- CuNiSr2 (P6_3/mmc, no. 194): r2SCAN+rVV10 elastic shear modulus 10.9 GPa, Young's modulus of elasticity 28.9 GPa, Poisson's ratio σ 0.33, density 4.20 g cm⁻³, bulk modulus under hydrostatic loading 26.2 GPa, universal elastic anisotropy index 3.1
- Pd2CaSr (Amm2, no. 38): DFT (r2SCAN) elastic shear modulus 21.3 GPa, Young's modulus of elasticity 55.4 GPa, Poisson's ratio σ 0.30, density 5.61 g cm⁻³, bulk modulus under hydrostatic loading 46.4 GPa, universal elastic anisotropy index 0.34
- HfSbTe (Immm): r2SCAN+rVV10 elastic shear modulus 56.2 GPa, Young's modulus of elasticity 138 GPa, Poisson's ratio σ 0.23, density 9.45 g cm⁻³, bulk modulus under hydrostatic loading 84.4 GPa, universal elastic anisotropy index 0.84
- Sn4Ni3MgSr2 (P-4m2, no. 115): DFT (r2SCAN) elastic shear modulus 32.6 GPa, Young's modulus of elasticity 84.6 GPa, Poisson's ratio σ 0.30, density 6.39 g cm⁻³, bulk modulus under hydrostatic loading 70.0 GPa, universal elastic anisotropy index 0.23
- AuNi4Y2Ge3 (P-4m2, no. 115): DFT (r2SCAN) elastic shear modulus 32.9 GPa, Young's modulus of elasticity 91.3 GPa, Poisson's ratio σ 0.39, density 8.47 g cm⁻³, bulk modulus under hydrostatic loading 132 GPa, universal elastic anisotropy index 1.6
- Pd2Ni13 (P-1, no. 2): DFT (r2SCAN) elastic shear modulus 64.5 GPa, Young's modulus of elasticity 175 GPa, Poisson's ratio σ 0.35, density 9.52 g cm⁻³, bulk modulus under hydrostatic loading 201 GPa, universal elastic anisotropy index 0.41
- ZnNb3C (Cmcm, no. 63): DFT (r2SCAN) elastic shear modulus 91.4 GPa, Young's modulus of elasticity 238 GPa, Poisson's ratio σ 0.30, density 7.98 g cm⁻³, bulk modulus under hydrostatic loading 197 GPa, universal elastic anisotropy index 1.0
- MgNiAl4 (Cmcm): DFT (r2SCAN) elastic shear modulus 49.1 GPa, Young's modulus of elasticity 125 GPa, Poisson's ratio σ 0.27, density 3.26 g cm⁻³, bulk modulus under hydrostatic loading 91.2 GPa, universal elastic anisotropy index 0.88
- SnZrTe4 (Cmc2_1, no. 36): r2SCAN+rVV10 elastic shear modulus 16.9 GPa, Young's modulus of elasticity 41.5 GPa, Poisson's ratio σ 0.23, density 6.23 g cm⁻³, bulk modulus under hydrostatic loading 23.1 GPa, universal elastic anisotropy index 0.97
- PtCaSb (Pnma, no. 62): DFT (r2SCAN) elastic shear modulus 40.2 GPa, Young's modulus of elasticity 105 GPa, Poisson's ratio σ 0.31, density 8.85 g cm⁻³, bulk modulus under hydrostatic loading 88.8 GPa, universal elastic anisotropy index 0.28
- PdCoY2C (P4/mmm, no. 123): DFT (r2SCAN) elastic shear modulus 56.9 GPa, Young's modulus of elasticity 147 GPa, Poisson's ratio σ 0.29, density 6.65 g cm⁻³, bulk modulus under hydrostatic loading 115 GPa, universal elastic anisotropy index 1.6
- MoGdO4Cl (C2/m, no. 12): DFT (r2SCAN) elastic shear modulus 21.0 GPa, Young's modulus of elasticity 57.5 GPa, Poisson's ratio σ 0.37, density 4.70 g cm⁻³, bulk modulus under hydrostatic loading 74.7 GPa, universal elastic anisotropy index 6.5
- filled skutterudite Fe4UP12: DFT (r2SCAN) elastic shear modulus 132 GPa, Young's modulus of elasticity 314 GPa, Poisson's ratio σ 0.19, density 5.95 g cm⁻³, bulk modulus under hydrostatic loading 171 GPa, universal elastic anisotropy index 0.00
- Sc2CaS4 (Fd-3m, no. 227): DFT (r2SCAN) elastic shear modulus 14.2 GPa, Young's modulus of elasticity 39.9 GPa, Poisson's ratio σ 0.40, density 2.57 g cm⁻³, bulk modulus under hydrostatic loading 68.6 GPa, universal elastic anisotropy index 5.0
- ZnCuCaGe2 (I-4m2, no. 119): DFT (r2SCAN) elastic shear modulus 46.9 GPa, Young's modulus of elasticity 117 GPa, Poisson's ratio σ 0.25, density 5.79 g cm⁻³, bulk modulus under hydrostatic loading 77.7 GPa, universal elastic anisotropy index 0.28
- PdSnB2O6 (P-1, no. 2): DFT (r2SCAN) elastic shear modulus 67.5 GPa, Young's modulus of elasticity 174 GPa, Poisson's ratio σ 0.29, density 5.41 g cm⁻³, bulk modulus under hydrostatic loading 121 GPa, universal elastic anisotropy index 1.7